Calculated properties

Co3NiPt4 (space group P1) by HISS (remark: doubtful: it includes the strain energy of another functional's geometry) → alloy formation enthalpy from the C2/m parent compounds NiPt and CoPt -15.79 meV/atom